Experiment gives unstrained GaS (P63/mmc) a = 3.59 Å. Experiment gives unstrained GaS (hexagonal, P63/mmc) a density of 3.75 g/cm³. With r2SCAN+D3(BJ), we obtain for beta-gallium(II) sulfide (uniaxial [0001] strain of -1.5%) an a-axis length of 3.581 Å, a lattice constant c of 15.25 Å, a crystallographic density Dx of 3.990 g/cc, a mean nearest-neighbor separation of 2.326 Å, a minimum first-shell distance around Ga of 2.326 Å and a longest Ga bond length in the first coordination shell of 2.431 Å. Calculations on InGaAl2N4 (R-3m) (-1% uniaxial strain along [0001]) with PBEsol yield an atomic volume of 10 Å³/atom. Calculations on MgSc2ZrO6 (R3) with G0W0+BSE yield a binding energy Eb of the lowest-energy direct exciton of 0.951 eV, an optical gap (lowest bright exciton) of 6.210 eV and a refractive index at λ = 589 nm from the Bethe–Salpeter equation of 2.036. Calculations on Sc2InAl2N5 (C2/m) with HSE06 yield an atomic volume of 10 Å³/atom. With r2SCAN, we obtain for TaMo4N5 (Amm2) a density of electronic states g(E) within roughly 0.2 eV on either side of the Fermi level of 0.480 states/eV per atom. With PBEsol, we obtain for rock-salt zirconium carbide (Fm-3m) (uniaxial [111] strain of -1%) a density of electronic states g(E) within roughly 0.2 eV on either side of the Fermi level of 0.152 states/eV per atom, an average electron speed at the Fermi level of 5.477 10⁵ m/s, a strain energy Es of 1.528 meV/atom and an axial stress under uniaxial loading (tensile positive) of -3.866 GPa. Calculations on Cd3Al3Bi3SeS2 (Cm) with r2SCAN yield a d_avg (Al site to first-shell neighbours) of 2.519 Å. Calculations on MoSn2 (I4/mcm) with HSEsol+SOC yield a computed bandgap of 0.0 eV. Calculations on Cs2TiCl4Br2 (C2/m) with r2SCAN (remark: doubtful) yield a hole conductivity effective mass (directional harmonic mean) of 2.829 m_e. With HSE12s, we obtain for CaNiAgSi2 (I-4m2) (lattice fixed to that of CaNiCuSi2) a lowest q = 0 optical phonon frequency ν_opt (minus sign if imaginary) of 123.1 cm-1. Calculations on Cu2ZnSnS4 (P-42c) with r2SCAN+SOC yield a total energy with respect to the I-4 structure of 0.99 meV/atom. Calculations on K2AuCuTe2 (C2/m) with LDA yield a formation energy of -0.5 eV per atom.